Computed values

According to DFT (LDA), InPd₄Mn₃ in I4/mmm (remark: not the ground state) has a volume of 14.4 Å³ per atom. At the DFT-r2SCAN level, WTaC₂ in Imm2 shows an elastic Debye temperature of 560.6 K. According to PET-MAD-S 1.6 (machine-learned potential), B1 CdTe (under biaxial strain of -0.75% in the (111) plane) has an energy relative to the unstrained cell of 0.875 meV/atom and a mean in-plane stress, positive in tension of -0.672 GPa. According to DFT-PBEsol, ordered Sr₂Li₂As₀.₅P₀.₅Bi in P6̄m2 has a volume of 25.6 Å³ per atom. At the rev-vdW-DF2 level, MgAl2GeO6 in P-3m1 (-2.4% biaxial strain in the (0001) plane) shows a volume of 10.4 Å³ per atom. According to LAK, H₄SnNBr₃ in R3 has a mean electron effective mass of 0.70 electron masses. According to rVV10, Pb₃GeSe₄ in Pm (ordered, space group P1) has an energy relative to the Pm order of -0.001 meV/atom. At the DFT-r2SCAN level, ZnCaSr₄ in P4/mmm (under biaxial strain of -3.6% in the (001) plane) shows a volume of 42.5 Å³ per atom.